Calculated properties

Crystal & System & Method & Remark & ¹⁷⁷Hf Fermi contact hyperfine interaction [MHz] & ¹⁷⁷Hf dipolar HFC A_dip (A∥ = A_iso + 2A_dip) [MHz] \\
\hline
monoclinic HfO2 & defect pair of the Li interstitial and a substitutional Ba impurity at the Hf site, charge 0, spin 1/2, about C1 symmetry, nucleus: Hf with 7 O at 2.00 to 2.35 Å, 2.13 Å from the atom with the most spin & PBEsol on HSE06 geometries & this charge is never the stable one; the isotropic part lacks core polarization & -12.0 & 0.48 \\